| Crystal | Space group | Theory | Remark | Formation energy from the elements [eV/atom] |
|---|---|---|---|---|
| B$_6$P$_5$N | #157 | DFT-LDA | doubtful: it includes the strain energy of another functional's geometry | -0.48 |
| WC-type MoP | - | PET-OMAD-S (machine-learned potential) | - | -0.76 |